Computed values

In experiments on GaP0.5As0.5 (alloy, F-43m), the band gap is 2.05 eV. When ordered GaP0.5As0.5 in Pmc2_1, orthorhombic is calculated with evGW@r2SCAN, the computed widest gap near the Fermi level is 1.741 eV and the computed gap between filled and empty levels is 1.741 eV.

When the (001) surface of ZrNiGe in P4/nmm (12.8 Å film) is calculated with PET-OMat-S (machine-learned potential), the surface energy is 1.23 J/m2.

We ran HSE12 on a Zn-on-Ag substitution in AgCu3 in P4/mmm, tetragonal (25% Zn) and found that its density of states within about 0.4 eV of the Fermi level is 0.197 states/eV per atom.

When a neutral Pt vacancy in ZrIrPt2 in P4/mmm (32-atom cell) is calculated with r²SCAN, the density of states within about 0.4 eV of the Fermi level is 0.507 states/eV per atom.

When a Ga-on-In substitution (12-fold site) in CeIn5Ir in P4/mmm, tetragonal (1 in 20) is calculated with HSE12, the density of states within about 0.4 eV of the Fermi level is 0.270 states/eV per atom, the spin polarisation near the Fermi level is -4.39 % and the largest spin moment on one atom is 0.979 μB.

We ran HSE06 on a (001)-oriented film of Al8FeRh2 (about 11 Å thick (on the ordered crystal's own axes), with Ga for the outermost Al) (remark: doubtful) and found that its spin polarisation near the Fermi level is 6.53 %.

When the neutral P self-interstitial in Ga6InP7 in Imm2, orthorhombic (28-atom cell, from the pure elements) is calculated with SevenNet-l3i5 (machine-learned potential), the formation energy is 2.33 eV.

We ran LDA on a (0 1 0)-oriented ordered Rb0.4Na0.6Br surface in C2/m, monoclinic (8.9 Å film) (remark: doubtful: it includes the strain energy of another functional's geometry) and found that its surface energy is 0.33 J/m2.

We ran optPBE-vdW on CoMoNb2 in Fm-3m, cubic and found that its net magnetic moment is 0.27 μB/atom.

We ran HSE06 on a (11-20)-oriented Cd2Se3Zn surface in P3m1, trigonal (6.3 Å film) and found that its mean distance to the nearest neighbour is 2.515 Å, its distance between the film's outermost nuclei is 4.679 Å and its shortest distance between two atoms is 2.395 Å.

When SnHg3Se4 in Pmn21 is calculated with HSE06, the computed smallest direct gap is 1.359 eV.

We ran optB88-vdW on a (1 0 1)-oriented GaGeNb4 surface in P4/mcc, tetragonal (10.0 Å film) and found that its work function is 4.19 eV.

When a neutral vacancy on the O sublattice (next to 1 Ir) in IrK2O4 in C2/m, monoclinic (28-atom cell, from the pure elements) is calculated with r2SCAN+D3(BJ)-ATM (remark: doubtful: it includes the strain energy of another functional's geometry), the formation energy is 1.72 eV.

When TiSn4S9Se in Cm is calculated with PET-OMat-S+D3(BJ) (machine-learned potential), the lowest optical phonon at the zone centre (negative if imaginary) is -57.94 cm⁻¹.

We ran HISS on a (110) film of Mn4FePtNi4 (about 9 Å thick (on the ordered crystal's own axes), with Pd for the outermost Mn) (remark: doubtful) and found that its work function is 4.16 eV.

When a neutral Y interstitial in Y3Pt4Ge4 in C2/m (33-atom cell, from the pure elements) is calculated with PBEsol, the formation energy is 2.35 eV.

We ran PET-OMAD-S (machine-learned potential) on W substituting for Mo (next to 1 Mo and 7 Ta) in Ta4Mo3 in R3m (1 in 12) and found that its substitution energy is 0.18 eV.

When a H-on-O substitution in anti-CdI2-type dititanium oxide (1 in 9) is calculated with HSE06, the density of states within about 0.4 eV of the Fermi level is 0.326 states/eV per atom.

When a neutral As vacancy in Nb4AlC2As in P-6m2 (32-atom cell, from the pure elements) is calculated with r²SCAN, the formation energy is 2.23 eV.

When SiO2 (phase not stated) is measured, the band gap is 9.0 eV (300 K). We ran GW (G₀W₀@r2SCAN) on β-cristobalite silica in I-42d, tetragonal and found that its computed widest gap near the Fermi level is 9.038 eV and its computed gap between filled and empty levels is 9.038 eV.

We ran HSE06 on a neutral vacancy on the Sc sublattice in AuInSc in P-62m, hexagonal (27-atom cell, from the pure elements) (remark: doubtful: it includes the strain energy of another functional's geometry) and found that its formation energy is 2.53 eV.

We ran EAM (force field) on PdAuAg in C2 (remark: without LO-TO splitting) and found that its highest zone-center phonon frequency is 181 cm-1.

When a Ga-on-Al substitution (6-fold site) in Ag2Al7Y3 in C2/m, monoclinic (1 in 21) is calculated with PBEsol, the substitution energy is -0.12 eV.

We ran PET-OMAD-S (machine-learned potential) on a neutral vacancy on the Zr sublattice in Al3Cu2PtZr3 in P31m, trigonal (27-atom cell, from the pure elements) and found that its formation energy is 3.22 eV.

When a neutral vacancy on the Ni sublattice (next to 8 Al) in Al6IrNi3Pt2 in P4mm, tetragonal (48-atom cell, from the pure elements) is calculated with PBEsol, the formation energy is 1.13 eV.

When the (100) surface of NaLi2AgI4 in I-42m (9.9 Å film) is calculated with LDA, the electron affinity is 3.35 eV.

When a 2D form of bismuth telluride in R3m, rhombohedral (3 layers) is calculated with HSE06+D3, the mean electron effective mass is 0.09 m_e.

When a Ni-on-Zn substitution (site 2 of 2) in ordered Mg0.2Zn0.8O in Immm, orthorhombic (1 in 20) is calculated with r2SCAN+rVV10, the net spin moment of the cell is 2 μB and the largest spin moment on one atom is 1.665 μB.

When CuF6KNaRb in F-43m, cubic is calculated with HSE06 (remark: doubtful: it includes the strain energy of another functional's geometry), the energy of mixing from K2NaCuF6 and Rb2NaCuF6 in the Fm-3m structure is 1.598 meV/atom.

We ran vdW-DF3-opt1 on a (10-11)-oriented Co6W7 surface in R-3m, rhombohedral (12.2 Å film) (remark: doubtful: it includes the strain energy of another functional's geometry) and found that its surface energy is 3.67 J/m2.

When Ca2CuRh3Sb4 in C222, orthorhombic is calculated with optB88-vdW, the density of states within about 0.4 eV of the Fermi level is 0.553 states/eV per atom.

We ran MEAM (force field) on a (1 0 0)-oriented CoFeMnNi surface in I-4m2, tetragonal (3.5 Å film) and found that its surface energy is 1.94 J/m2.